Relaxed structures from a DFT study of Ca on Hf's site next to N on O's site in HfO2 (P21/c)

They can include metastable forms and reference structures, such as a clean host or a free molecule. Learned potentials proposed many of the starting structures, and made any amorphous part.

A periodic cell (CaHf47NO95, charge +2, net moment 1 μB), relaxed in r2SCAN:
144
Lattice="-4.2421 10.3633 -5.2226 4.2421 10.3633 5.2226 11.0983 -5.1817 -5.2226" pbc="T T T"
Hf 7.7 7.598 -8.971
O 6.185 6.497 -8.011
O 6.502 3.772 -7.853
O 6.704 9.095 -7.705
O 3.374 6.914 -7.015
O 8.462 1.848 -6.913
Hf 5.02 2.761 -6.751
O 8.616 6.813 -6.755
Hf -0.011 8.003 -6.738
Hf 5.106 7.966 -6.728
Ca 7.103 5.179 -6.403
Hf 7.302 0.204 -6.302
Hf 2.198 5.396 -6.325
Hf 2.203 10.583 -6.325
Hf 7.317 10.584 -6.309
O 9.061 -0.827 -6.057
O 3.914 9.504 -6.05
O 9.098 9.556 -6.066
O 3.909 4.32 -6.044
O -1.236 9.442 -5.929
N 8.287 7.176 -5.493
O 10.863 -3.845 -5.358
O 5.722 1.278 -5.35
O 5.725 11.729 -5.353
O 10.909 1.287 -5.336
O 0.628 6.523 -5.337
O 10.876 6.527 -5.301
O 0.617 11.689 -5.329
O 10.864 11.727 -5.315
O 11.086 3.846 -5.23
O 5.674 6.575 -5.223
O 6.109 3.734 -5.069
O 1.123 9.042 -5.119
O 6.211 9.106 -5.111
O 8.286 6.074 -4.666
O 8.049 0.867 -4.401
O 2.911 6.022 -4.404
O 2.929 11.239 -4.427
O 8.051 11.242 -4.431
O -2.184 11.269 -4.353
Hf 4.637 10.169 -4.15
Hf 9.749 -0.219 -4.129
Hf 4.649 4.965 -4.126
Hf -0.459 10.173 -4.113
Hf 9.76 10.156 -4.128
Hf 9.757 15.314 -4.132
Hf 9.966 4.981 -3.971
Hf 12.016 2.317 -3.695
Hf 6.854 2.367 -3.712
Hf 1.807 7.573 -3.741
Hf 6.787 7.647 -3.69
Hf 12.027 7.582 -3.672
Hf 1.78 12.744 -3.717
Hf 6.839 12.741 -3.716
Hf 11.954 12.776 -3.673
O 8.59 3.579 -3.535
O 8.604 -1.72 -3.421
O 3.461 3.466 -3.39
O 3.503 8.632 -3.428
O 8.569 8.678 -3.389
O 3.479 13.83 -3.425
O 8.488 13.848 -3.429
O -1.622 13.788 -3.342
O -1.743 8.834 -3.169
O 5.307 1.26 -2.728
O 10.41 1.262 -2.736
O 0.193 6.443 -2.742
O 5.282 6.442 -2.679
O 10.46 6.438 -2.669
O 0.187 11.647 -2.701
O 5.266 11.605 -2.721
O 10.451 11.568 -2.716
O 5.301 16.809 -2.722
O 5.791 -1.249 -2.504
O 0.693 3.941 -2.504
O 5.795 3.927 -2.487
O 10.962 3.915 -2.495
O 0.705 9.101 -2.529
O 5.797 9.081 -2.507
O 10.906 9.073 -2.489
O 0.741 14.33 -2.487
O 5.777 14.287 -2.506
O 7.669 6.805 -1.942
O 2.516 1.69 -1.8
O 12.725 1.729 -1.826
O 7.625 1.754 -1.817
O 2.477 6.906 -1.794
O 12.748 6.925 -1.785
O 7.585 12.036 -1.831
O 2.487 12.102 -1.79
O 2.519 17.275 -1.812
Hf -0.771 7.807 -1.626
Hf -0.875 2.807 -1.531
Hf 4.232 2.792 -1.524
Hf 9.33 2.812 -1.525
Hf 4.205 7.966 -1.503
Hf 9.316 7.995 -1.517
Hf 4.228 13.174 -1.526
Hf -0.726 13.271 -1.494
Hf 1.322 0.212 -1.072
Hf 1.38 5.352 -1.08
Hf 6.436 5.399 -1.098
Hf 1.342 10.595 -1.107
Hf 6.411 10.568 -1.077
Hf 1.357 15.825 -1.055
Hf 11.579 5.419 -1.03
O 3.051 4.273 -0.762
O 8.159 4.31 -0.823
O 13.28 4.315 -0.806
O 8.106 9.43 -0.772
O 3.016 9.485 -0.811
O 3.049 14.691 -0.802
O 4.85 6.501 -0.092
O 9.977 6.531 -0.1
O 4.845 11.685 -0.112
O 0.25 3.828 0.11
O 5.368 3.843 0.123
O 10.458 3.864 0.093
O 5.334 9.018 0.107
O 10.476 9.036 0.109
O 0.292 14.241 0.133
O 5.364 14.194 0.099
O 0.261 19.405 0.102
O 2.082 6.007 0.833
O 7.2 6.097 0.769
O 12.291 6.062 0.82
O 2.019 11.173 0.836
O 7.183 11.246 0.784
O 2.115 16.478 0.847
Hf 3.807 4.948 1.116
Hf 8.898 4.98 1.08
Hf 3.782 10.149 1.095
Hf 8.894 10.143 1.085
Hf 3.809 15.315 1.055
Hf 6.002 7.563 1.527
Hf 11.113 7.57 1.535
Hf 6.01 12.728 1.527
O 2.591 8.626 1.776
O 7.692 8.684 1.848
O 2.64 13.811 1.781
O 4.437 6.447 2.517
O 4.43 11.626 2.495
O 4.905 9.118 2.721
Hf 3.359 7.993 3.698

A periodic cell (CaHf47NO95, charge +1, net moment 2 μB), relaxed in r2SCAN:
144
Lattice="-4.2421 10.3633 -5.2226 4.2421 10.3633 5.2226 11.0983 -5.1817 -5.2226" pbc="T T T"
Hf 7.658 7.623 -9.044
O 6.265 6.507 -7.996
O 6.531 3.775 -7.859
O 6.714 9.093 -7.717
O 8.464 1.743 -7.015
O 3.412 6.891 -7.029
Hf 5.042 2.775 -6.754
Hf -0.008 8.012 -6.74
Hf 5.132 7.96 -6.724
Ca 7.214 5.157 -6.377
Hf 7.29 0.208 -6.325
Hf 2.198 5.404 -6.318
Hf 2.198 10.576 -6.324
Hf 7.314 10.594 -6.313
O 9.087 9.538 -6.052
O 9.021 -0.859 -6.039
O 3.903 4.32 -6.032
O 9.21 4.337 -5.977
O -1.194 9.517 -6.004
O 3.921 9.486 -6.039
N 8.514 7.065 -5.849
O 10.846 -3.833 -5.377
O 5.717 1.279 -5.35
O 10.861 1.332 -5.338
O 0.623 6.526 -5.345
O 10.945 6.531 -5.334
O 0.622 11.694 -5.33
O 5.723 11.717 -5.346
O 10.862 11.715 -5.318
O 5.726 6.574 -5.19
O 6.109 3.744 -5.062
O 1.121 9.038 -5.11
O 6.235 9.084 -5.113
O 8.363 6.502 -4.728
O 8.048 0.897 -4.423
O 2.913 6.045 -4.404
O 2.93 11.234 -4.424
O 8.047 11.249 -4.428
O -2.221 11.236 -4.313
Hf 9.736 -0.19 -4.135
Hf 9.947 4.87 -4.145
Hf 4.644 4.971 -4.131
Hf -0.472 10.16 -4.117
Hf 4.628 10.164 -4.149
Hf 9.748 10.151 -4.125
Hf 9.763 15.308 -4.137
Hf 12.033 2.333 -3.684
Hf 6.846 2.373 -3.699
Hf 12.014 7.548 -3.691
Hf 1.759 7.566 -3.71
Hf 1.776 12.737 -3.714
Hf 6.841 12.739 -3.713
Hf 11.967 12.74 -3.697
Hf 6.729 7.665 -3.626
O 8.614 -1.713 -3.409
O 3.458 3.472 -3.387
O 8.547 3.59 -3.418
O -1.643 8.642 -3.414
O 3.49 8.632 -3.412
O 8.527 8.702 -3.388
O 3.473 13.834 -3.421
O 8.491 13.862 -3.422
O -1.671 13.724 -3.283
O 10.425 6.405 -2.751
O 5.297 1.258 -2.725
O 10.412 1.254 -2.724
O 0.204 6.437 -2.737
O 5.26 6.445 -2.651
O 5.274 11.607 -2.723
O 10.401 11.562 -2.717
O 0.17 11.653 -2.706
O 5.319 16.817 -2.728
O 5.805 -1.252 -2.504
O 0.682 3.929 -2.502
O 5.78 3.932 -2.475
O 10.937 3.889 -2.504
O 0.684 9.124 -2.505
O 5.777 9.098 -2.489
O 10.892 9.062 -2.505
O 0.723 14.321 -2.494
O 5.776 14.292 -2.502
O 7.671 6.765 -1.974
O 2.495 1.72 -1.781
O 7.622 1.724 -1.814
O 12.741 1.727 -1.791
O 2.479 6.918 -1.769
O 12.725 6.905 -1.807
O 2.494 12.105 -1.805
O 7.59 12.051 -1.822
O 2.516 17.289 -1.798
Hf -0.908 2.816 -1.554
Hf 4.212 2.802 -1.515
Hf 9.319 2.825 -1.526
Hf -0.892 7.983 -1.534
Hf 4.189 7.968 -1.485
Hf 9.326 7.971 -1.547
Hf 4.228 13.178 -1.521
Hf -0.707 13.253 -1.478
Hf 1.321 0.209 -1.081
Hf 1.317 5.399 -1.101
Hf 6.424 5.387 -1.077
Hf 11.555 5.397 -1.081
Hf 1.365 10.575 -1.101
Hf 6.428 10.579 -1.067
Hf 1.365 15.811 -1.062
O 3.01 4.272 -0.75
O 8.126 4.285 -0.777
O 13.275 4.311 -0.808
O 8.112 9.415 -0.782
O 3.078 9.524 -0.819
O 3.059 14.69 -0.816
O 4.834 6.487 -0.07
O 9.978 6.511 -0.129
O 4.869 11.695 -0.11
O 5.341 3.844 0.132
O 0.215 3.861 0.08
O 10.455 3.86 0.095
O 0.373 9.007 0.148
O 5.36 9.007 0.116
O 10.473 9.015 0.104
O 0.283 14.233 0.122
O 5.366 14.205 0.108
O 0.256 19.409 0.088
O 2.048 5.979 0.841
O 7.203 6.101 0.77
O 12.304 6.067 0.794
O 2.087 11.211 0.829
O 7.188 11.239 0.8
O 2.084 16.411 0.819
Hf 3.769 4.94 1.115
Hf 8.9 4.976 1.086
Hf 3.802 10.148 1.099
Hf 8.903 10.131 1.08
Hf 3.808 15.336 1.079
Hf 6 7.56 1.533
Hf 11.134 7.56 1.521
Hf 6.005 12.738 1.529
O 2.653 8.602 1.79
O 7.712 8.659 1.831
O 2.622 13.82 1.785
O 4.437 6.432 2.518
O 4.436 11.621 2.494
O 4.939 9.116 2.729
Hf 3.369 7.991 3.704

A periodic cell (CaHf47NO95, net moment 1 μB), relaxed in r2SCAN:
144
Lattice="-4.2421 10.3633 -5.2226 4.2421 10.3633 5.2226 11.0983 -5.1817 -5.2226" pbc="T T T"
Hf 7.65 7.625 -9.055
O 6.267 6.519 -8.006
O 6.556 3.803 -7.843
O 6.708 9.102 -7.726
O 8.469 1.744 -7.014
O 3.394 6.898 -7.032
Hf 5.058 2.799 -6.748
Hf -0.021 8.006 -6.741
Hf 5.122 7.972 -6.726
Ca 7.268 5.235 -6.361
Hf 7.291 0.212 -6.321
Hf 2.195 5.405 -6.316
Hf 2.191 10.582 -6.311
Hf 7.305 10.6 -6.312
O 9.085 9.585 -6.064
O 9.025 -0.854 -6.044
O 3.892 4.314 -6.033
O 9.244 4.342 -6.019
O -1.196 9.52 -6.013
O 3.896 9.49 -6.04
N 8.308 7.243 -5.491
O 10.846 -3.834 -5.389
O 5.721 1.296 -5.342
O 10.867 1.327 -5.339
O 0.611 6.522 -5.345
O 10.935 6.505 -5.306
O 0.603 11.697 -5.314
O 5.718 11.735 -5.342
O 10.864 11.72 -5.322
O 5.648 6.573 -5.244
O 6.128 3.769 -5.066
O 1.109 9.033 -5.109
O 6.189 9.129 -5.129
O 8.329 6.267 -4.516
O 8.046 0.894 -4.418
O 2.901 6.036 -4.407
O 2.911 11.238 -4.412
O 8.042 11.256 -4.423
O -2.233 11.222 -4.312
Hf 9.736 -0.189 -4.136
Hf 9.93 4.873 -4.149
Hf 4.657 4.989 -4.135
Hf -0.474 10.158 -4.112
Hf 4.628 10.161 -4.138
Hf 9.76 10.175 -4.123
Hf 9.774 15.315 -4.132
Hf 6.854 7.642 -3.775
Hf 12.033 2.338 -3.683
Hf 6.845 2.38 -3.698
Hf 12.007 7.538 -3.68
Hf 1.76 7.562 -3.709
Hf 1.746 12.737 -3.686
Hf 6.846 12.746 -3.708
Hf 11.973 12.746 -3.695
O 8.606 -1.711 -3.418
O 3.461 3.48 -3.382
O 8.562 3.549 -3.429
O -1.626 8.618 -3.434
O 3.482 8.634 -3.419
O 8.571 8.73 -3.372
O 3.458 13.831 -3.418
O 8.507 13.866 -3.421
O -1.695 13.695 -3.265
O 5.292 1.262 -2.717
O 10.41 1.256 -2.724
O 0.21 6.43 -2.738
O 5.297 6.443 -2.696
O 10.44 6.405 -2.721
O 0.145 11.63 -2.678
O 5.276 11.619 -2.726
O 10.404 11.581 -2.713
O 5.305 16.814 -2.725
O 5.793 -1.25 -2.499
O 0.684 3.932 -2.504
O 5.785 3.932 -2.469
O 10.939 3.89 -2.494
O 0.694 9.111 -2.508
O 5.803 9.103 -2.524
O 10.917 9.077 -2.495
O 0.666 14.285 -2.462
O 5.769 14.293 -2.502
O 7.648 6.846 -1.897
O 2.495 1.723 -1.78
O 7.614 1.73 -1.806
O 12.732 1.748 -1.784
O 2.505 6.903 -1.781
O 12.736 6.902 -1.8
O 2.492 12.094 -1.796
O 7.598 12.064 -1.819
O 2.498 17.28 -1.791
Hf -0.905 2.819 -1.56
Hf 4.217 2.809 -1.51
Hf 9.318 2.827 -1.525
Hf -0.88 7.975 -1.536
Hf 4.24 7.966 -1.527
Hf 9.326 7.979 -1.533
Hf 4.223 13.17 -1.522
Hf -0.826 13.195 -1.403
Hf 1.322 0.209 -1.09
Hf 1.331 5.402 -1.101
Hf 6.433 5.416 -1.095
Hf 11.552 5.398 -1.073
Hf 1.362 10.56 -1.092
Hf 6.436 10.569 -1.093
Hf 1.341 15.783 -1.07
O 8.137 4.305 -0.79
O 13.281 4.317 -0.806
O 3.091 9.511 -0.831
O 8.136 9.453 -0.782
O 3.048 14.684 -0.819
O 3.001 4.255 -0.73
O 4.835 6.484 -0.084
O 9.98 6.516 -0.11
O 4.875 11.688 -0.12
O 5.335 3.844 0.147
O 0.212 3.862 0.072
O 10.457 3.869 0.104
O 0.385 8.995 0.143
O 5.377 9.002 0.101
O 10.475 9.024 0.113
O 0.249 14.208 0.131
O 5.355 14.201 0.106
O 0.258 19.408 0.086
O 7.19 6.083 0.789
O 12.308 6.07 0.802
O 2.096 11.207 0.829
O 7.184 11.236 0.804
O 2.063 16.389 0.824
O 2.046 5.972 0.852
Hf 3.763 4.914 1.14
Hf 8.891 4.972 1.09
Hf 3.81 10.142 1.081
Hf 8.898 10.137 1.087
Hf 3.8 15.334 1.077
Hf 5.994 7.549 1.527
Hf 11.126 7.561 1.525
Hf 6.013 12.74 1.525
O 2.659 8.6 1.787
O 7.71 8.648 1.822
O 2.623 13.81 1.78
O 4.431 6.421 2.512
O 4.443 11.619 2.483
O 4.941 9.113 2.721
Hf 3.365 7.995 3.702
